At the r²SCAN level, Pb6PdTl [Cm, no. 8] shows a total magnetic moment per atom of 0.00 Bohr magnetons per atom.
According to HSEsol, Be2P2Sr [I4/mcm, no. 140] has a calculated VBM–CBM gap of 1.50 eV.
At the GGA-PBE level, BaGe2Pt2 [P4/nmm, no. 129] shows a volume of 21.4 Å^3/atom.
According to r2SCAN+U, O4TcV [Pc, no. 7] has a volume of 10.3 Å^3/atom.
According to PBEsol+DMFT at 600 K with a fixed double counting, Co12Ni5Y2 [C2/m, no. 12] (double counting: fixed, kelvin: 600) has a spectral weight on magnetic ions normalised to the total at the poorer edge of the DMFT energy gap, assigned 0 if there is no gap or a broad band sets it of 0.0 %.
According to GGA-PBE, Nb2Ni2RuSi4 [Cmce, no. 64] has a theoretical density of 7.07 g/cm3, a decomposition energy (negative if stable) of 86 meV per atom, a cohesive energy (E_coh) of 5.98 eV/atom and a D(EF) of 0.44 per eV per atom.
At the diffusion Monte Carlo on cohesion (with LDA's fixed nodes, against r2SCAN) level, LiBO2 [Pna21] shows a change in cohesive energy on going from DFT to diffusion QMC of 0.02 eV/atom.
According to r2SCAN+U, Co2Ni2O5 [C2/m, no. 12] has a heat of formation of -1.12 eV/atom.
At the r²SCAN level, C4GeTa5 [P-6m2, no. 187] shows a theoretical density of 13.88 g/cm3, a decomposition energy (negative if stable) of 41 meV per atom, a cohesive energy (E_coh) of 8.01 eV/atom and a D(EF) of 0.32 per eV per atom.
At the r²SCAN level, Nb2Np2O12Pu3 [C2/m, no. 12] shows a theoretical density of 9.58 g/cm3, a decomposition energy (negative if stable) of 16 meV per atom, a cohesive energy (E_coh) of 6.77 eV/atom and a D(EF) of 0.52 per eV per atom.
At the r2SCAN+U level, As6Mg4Mn5O24 [Pc, no. 7] shows a theoretical density of 4.08 g/cm3 and a decomposition energy (negative if stable) of 15 meV per atom.
According to GGA-PBE, B4SSnTi4 [P-6m2, no. 187] has a theoretical density of 5.37 g/cm3, a decomposition energy (negative if stable) of 13 meV per atom, a cohesive energy (E_coh) of 6.23 eV/atom and a D(EF) of 0.29 per eV per atom.
According to DD-r2SCANH with spin-orbit coupling, N2SnSr [R-3m, no. 166] has a calculated VBM–CBM gap of 2.48 eV.
At the r²SCAN level, Cs2F6KSr [Fm-3m, no. 225] shows a largest site-resolved magnetic moment of 0.16 μ_B, a magnetization of 0.05 T, an unsigned degree of spin polarisation at EF of 100 % and an energetic preference for ferromagnetism over the lowest-lying alternative ordering of 0.0 meV per magnetic atom.
According to r²SCAN, TlPb(NO2)3 [P1] has a heat of formation of -0.43 eV/atom.
According to HSE, rutile F2Mn [P42/mnm, no. 136] has a calculated smallest direct gap of 4.86 eV. Experimentally, F2Mn (P42/mnm) has a band gap of 9.0 eV (rutile).
According to GGA-PBE, Cs2Hg3Sn2 [P-43m, no. 215] has a total magnetic moment per atom of 0.00 Bohr magnetons per atom.
At the r²SCAN level, Co4FeSi2Ti [I41/amd, no. 141] shows a largest site-resolved magnetic moment of 3.10 μ_B, a magnetization of 1.03 T and an unsigned degree of spin polarisation at EF of 100 %.
At the r2SCAN+U level, FeRh3O6 [R3] shows a heat of formation of -1.14 eV/atom.
According to r2SCANh, Ba2O6PbTi [P4mm, no. 99] has a total magnetic moment per atom of 0.00 Bohr magnetons per atom.
According to r2SCAN+rVV10, AgCu3Na2O6 [C2/m, no. 12] has a total magnetic moment per atom of 0.00 Bohr magnetons per atom.
At the r2SCAN+rVV10 level, BiBrCdSe2 [Pnma, no. 62] shows a theoretical density of 6.86 g/cm3, a decomposition energy (negative if stable) of -10 meV per atom and a cohesive energy (E_coh) of 2.84 eV/atom.
According to HSE, Br4InY [I41/a, no. 88] has a calculated VBM–CBM gap of 3.79 eV.
At the HSE level, AuCs6IO2 [P-6m2, no. 187] shows a calculated VBM–CBM gap of 2.64 eV.